Calculated properties

* GeS₂ [I-42d], substitutional Au impurity at the Ge site, 1 out of 10: r²SCAN cell spin magnetic moment 0.999 μB, highest spin magnetic moment among all atomic sites 0.117 μB
* GeIn₂S(110) slab [I-42d], 8.5 Å slab: HSE calculated direct band gap 1.422 eV
* GeNi₄Si₃ [Pmn2₁]: HSE calculated E_gap 0.00 eV
* Al₂NiRu₂ [I4mm]: GGA-PBEsol density of states N(E) averaged over approximately EF ± 0.4 eV 1.073 states/eV per atom
* β-cristobalite O₂Si [I-42d], substitutional Se impurity at the O site, 1 out of 16: HSE a-axis length 5.054 angstrom, c lattice constant 7.471 angstrom, average distance from the dopant site to its 2 nearest neighbors 2.235 angstrom, ΔV_atom/V_atom 3.360 %
* IrZr(001) slab [Cmcm], 4.3 Å slab: DFT-LDA (remark: doubtful: it includes the strain energy of another functional's geometry) surface energy per unit area 2.36 J/m2
* V4WIr5 [P4/mmm], (110) surface, 7.7 Å film: GGA-PBEsol surface energy per unit area 3.51 J/m2
* CoFeNi₄S₈ [I-4m2], substitutional Bi impurity at the S site (next to 1 Co and 3 Ni), 1 out of 16: r²SCAN a-axis length 6.660 angstrom, c lattice constant 9.428 angstrom, average distance from the dopant site to its 4 nearest neighbors 2.552 angstrom, ΔV_atom/V_atom 3.026 %
* HgS₄SeZn₄ [Cm], neutral Zn-site vacancy (site 4 of 4), calculated in a cell of 30 atoms: OFR2 (remark: doubtful: the moment doesn't fit the electron count, so bands are partly filled on this k-mesh) cell spin magnetic moment 1.56 μB, highest spin magnetic moment among all atomic sites 0.182 μB
* Mo₃Nb₂Se₁₀ [Cm], 2D form, 1 ML: r²SCAN (remark: doubtful: it includes the strain energy of another functional's geometry) formation enthalpy -0.83 eV per atom
* CuFePt(010) slab [Imm2], 9.1 Å slab: HSE magnetic moment per atom 1.23 μB/atom
* chalcopyrite CuGaSe₂, substitutional Ta impurity at the Cu site, 1 out of 8: r²SCAN a-axis length 5.653 angstrom, c lattice constant 11.23 angstrom, average distance from the dopant site to its 4 nearest neighbors 2.461 angstrom, ΔV_atom/V_atom 2.823 %
* AgSSb(100) slab [Pnma], 12.3 Å slab: r²SCAN electron affinity (EA) 4.34 eV
* Al₃Cr₄ [I4/mmm], substitutional Ga impurity at the Al site (next to 8 Al and 6 Cr), 1 out of 15: PBEsol+DMFT maximum PM-phase persistent d-shell moment 0.388 μB, largest instantaneous d-shell magnetic moment 2.002 μB
* NbNiO₄(100) slab [I4₁md], 9.8 Å slab: HISS (remark: doubtful: it includes the strain energy of another functional's geometry) surface energy per unit area 0.75 J/m2
* Ge₂Ir₂Sr(100) slab [I4/mmm], 4.2 Å slab: rVV10 calculated E_gap 0.00 eV